Simulation summary

Task: estimate the r²SCAN+rVV10 result for Rh₃SbTe₂(101̄0) (P6₃/mmc).
Answer: surface energy γ 0.94 J/m^2

Task: estimate the DFT (r2SCAN) result for TiV₂Mn₂(1 0 3) (I4/mmm).
Answer: surface energy γ 2.43 J/m^2

Task: estimate the r²SCAN+rVV10 result for Cs₂LiAlAs₂(0 0 1) (P4̄m2).
Answer: surface energy γ 0.15 J/m^2

Task: estimate the DFT (r2SCAN) result for Ti₈Ta₁₇W₇(1 1 0) (Fm3̄m).
Answer: surface energy γ 2.52 J/m^2

Task: estimate the r²SCAN+rVV10 result for Sc₄Zr₉S₂₄(2 0 5̄) (Cm) (remark: may be polar).
Answer: surface energy γ 0.75 J/m^2

Q: What does DFT (r2SCAN) give for the (10-17) surface of Li4MgO3 (R-3m)?
A: The surface energy γ is 0.95 J/m^2.

Task: estimate the DFT (r2SCAN) result for Mg₁₅Hf₁₆ZrN₃₂(1 0 0) (P4̄m2).
Answer: surface energy γ 1.40 J/m^2

Task: estimate the DFT (r2SCAN) result for ScHf₈TiN₁₂(0 0 1) (P2/m).
Answer: surface energy γ 1.51 J/m^2